First-principles data

Within optPBE-vdW, Li4Rb2PSb (Pmm2) is found to have an orientationally averaged effective hole mass (harmonic average) of 0.384 m₀, a Hill shear modulus of 11.68 GPa, a VRH Young's modulus of 29.17 GPa, a Poisson's ratio from the Hill-averaged bulk and shear moduli of 0.249 and a polycrystalline longitudinal sound velocity of 3.572 km/s.

Within DFT-LDA, K6O2Te (P-31m) is found to have an electron band mass of 0.33 m₀.

Within DFT (PBEsol), ScTi2Zn6 (P6/mmm) is found to have a bulk modulus of 107 GPa.

AuAg3CsRbSb2 (Cm) was studied in HSE06 hybrid DFT, where its calculated minimum direct energy gap equals 1.419 eV, its Hill shear modulus equals 4.87 GPa, its VRH Young's modulus equals 13.56 GPa, its Poisson's ratio from the Hill-averaged bulk and shear moduli equals 0.393, its polycrystalline longitudinal sound velocity equals 2.305 km/s and its transverse sound velocity v_t of the polycrystalline aggregate equals 0.968 km/s.

Within rev-vdW-DF2, GaCu2BTe4 (I-4) (+1% uniaxial strain along [100]) is found to have an energy relative to the unstrained structure of 0.321 meV per atom and a σ_uniaxial (tensile > 0) of 0.498 GPa.

Within DFT (PBEsol), BiAlZnTe (R3m) is found to have a Hill shear modulus of 23.24 GPa, a VRH Young's modulus of 59.57 GPa, an elastic modulus C11 of 80.58 GPa, an elastic modulus C12 of 29.87 GPa and an elastic modulus C13 of 25.07 GPa.

Within HSE06 hybrid DFT, NiAlAs (F-43m) is found to have a bulk modulus of 132 GPa.

Within DD-r2SCANH, Al2InN3 (I-4m2) is found to have a calculated minimum direct energy gap of 3.445 eV.

Ti3Ru (Immm) (-2% biaxial strain in the (001) plane) was studied in DFT (PBEsol), where its V/N equals 14.8 Å^3/atom.

Measurements on GaN (P63mc) find a band gap of 3.44 eV (hexagonal, 298 K). Within evGW0@r2SCAN, hexagonal GaN is found to have a calculated band gap of 3.35 eV.

Within B3LYP, GaIn4As3Sb2 (R3m) is found to have a calculated band gap of 0.35 eV.

MoCo5 (P-62m) was studied in PET-OMat-S (machine-learned potential) (remark: without LO-TO splitting), where its highest phonon wavenumber at q = 0 (without LO–TO splitting) equals 265 cm^-1.

Within rev-vdW-DF2, Ba2SrMg2As4 (C2/m) is found to have a ΔE_mix vs. C2/m Ba3Mg2As4 and C2/m Sr3Mg2As4 of -10.33 meV per atom.

Within MS0, Cu2HfSi2 (I4/mmm) is found to have a formation energy from the elements of -0.28 eV/atom.

Within r2SCAN meta-GGA, HfYN2 (R-3m) is found to have a lowest ω_opt(Γ) (< 0 if imaginary) of 138.2 cm^-1.

Within PET-OMat-S (machine-learned potential), Cr2NbC2N (Amm2) is found to have a V/N of 9.2 Å^3/atom.

PtMg3Si3Ge2 (P-62m) (on the lattice of Mg3PtGa3Ge2) was studied in DFT (PBEsol), where its density of states N(E) averaged over approximately E_F ± 0.2 eV equals 0.336 states/eV per atom.

As measured, ZnO (wurtzite, P63mc) has a band gap of 3.2 eV. ZnO (P3m1) was studied in QSGW, where its calculated band gap equals 3.84 eV.

Within TPSS, V2WMoSi4 (Pmm2) is found to have a V/N of 13.8 Å^3/atom.

Within HSE06 hybrid DFT, ZnCa2SrBa (P4/mmm) is found to have a calculated band gap of 0.00 eV.

Within OFR2, AuBaSi3 (I4mm) is found to have a V/N of 20.2 Å^3/atom.

MoNaLiS4 (I-4) was studied in DFT-LDA, where its calculated minimum direct energy gap equals 1.623 eV.

KNa7Se4 (P-43m) was studied in DFT (PBEsol), where its transverse sound velocity v_t of the polycrystalline aggregate equals 2.175 km/s and its elastic-constant Debye temperature T_D equals 239.5 K.

Within r2SCAN meta-GGA, Cu4TiTe4 (I-42m) (remark: without LO-TO splitting) is found to have a highest phonon wavenumber at q = 0 (without LO–TO splitting) of 281 cm^-1.

RhHgTlI6 (P312) was studied in revPBE0, where its calculated minimum direct energy gap equals 2.690 eV, its Hill shear modulus equals 3.46 GPa, its VRH Young's modulus equals 9.45 GPa, its elastic modulus C11 equals 25.17 GPa, its elastic modulus C12 equals 16.87 GPa and its elastic modulus C13 equals 6.32 GPa.

Al3Pd2Ru (P4/mmm) was studied in r2SCAN+rVV10, where its density of states N(E) averaged over approximately E_F ± 0.4 eV equals 0.280 states/eV per atom.

Mo2WS5Se (P3m1) was studied in GFN1-xTB (tight binding) (remark: doubtful: it relaxed to a cell whose proportions differ from the given one's by over 8%), where its orientationally averaged effective hole mass (harmonic average) equals 0.668 m₀, its Hill shear modulus equals 32.17 GPa, its VRH Young's modulus equals 81.00 GPa, its elastic modulus C11 equals 166.7 GPa and its elastic modulus C12 equals 37.81 GPa.

TaLiNaCsS4 (I-4) was studied in AM05, where its V/N equals 27.9 Å^3/atom.

Cu2BaO2 (I41/amd) was studied in optB88-vdW, where its calculated band gap equals 1.49 eV.

BaSrPt2As2 (P-3m1) was studied in SCAN+rVV10, where its density of states N(E) averaged over approximately E_F ± 0.2 eV equals 0.610 states/eV per atom.

Within DFT (PBEsol), Li2CuAsS4 (I-42m) is found to have a calculated minimum direct energy gap of 0.996 eV.

Within r2SCAN meta-GGA, BaSI (Immm) is found to have a formation energy from the elements of -1.96 eV/atom.